| compound | case | method | remark | Ir-N distance in the transition state (breaking bond) [Å] | magnitude of the transition state's imaginary frequency (rigid slab) [cm-1] | net Bader charge on the adsorbate in the transition state [e] | zero-point correction to the forward barrier [eV] |
|---|---|---|---|---|---|---|---|
| the reaction Ir(Me-amd)(CO)2* → Ir(CO)2* + Me-amd* on Ir(111) precovered with 7.4 O per nm² | 1.61 nm² cell, Me-amd: N,N'-dimethylacetamidinate | rev-vdW-DF2 | DFT didn't follow the whole path | 2.15 | 96 | 0.18 | -0.02 |